Simulation summary

Q: What does HSE06 give for a single F-for-O substitution in an amorphous oxide with cation composition In:Ga:Zn = 1:1:2 (averaged over 3 sites where the replaced O was coordinated by 2 Ga and 1 Zn) (remark: a learned potential made the glass; not checked against measurements)?
A: The reaction energy for filling the oxygen vacancy with ½F2 (charge state 0 → +1, Fermi level at the CBM, negative if favorable) is -4.36 eV.

Q: What does HSE06 (relaxed in HSE06) give for Cl occupying the oxygen site in a-InGaZnO4 (O site originally coordinated by Zn (1.91 Å) and three In (2.16, 2.16 and 2.29 Å)) (remark: a learned potential made the glass; not checked against measurements; one site in one model)?
A: The reaction energy for filling the oxygen vacancy with ½Cl2 (charge state 0 → +1, Fermi level at the CBM, negative if favorable) is -1.20 eV and the reaction energy for filling the oxygen vacancy with ½Cl2 (charge state +2 → +1, Fermi level at the CBM, negative if favorable) is -2.17 eV.

Q: What does HSE06 give for Cl on O's site in amorphous Ga-Zn oxide (Ga:Zn = 5:1) (at an O site originally bonded to Ga at 1.81 Å, Ga at 1.92 Å, Zn at 2.02 Å) (remark: a learned potential made the glass; not checked against measurements; one site in one model)?
A: The reaction energy for filling the oxygen vacancy with ½Cl2 (charge state 0 → +1, Fermi level at the CBM, negative if favorable) is -0.63 eV and the reaction energy for filling the oxygen vacancy with ½Cl2 (charge state +2 → +1, Fermi level at the CBM, negative if favorable) is -2.00 eV.